Computed values

crystal	space group	functional	remark	highest phonon frequency [cm-1]
rock-salt LaP	Fm-3m	r2SCAN+rVV10	may be too low, without LO-TO splitting	296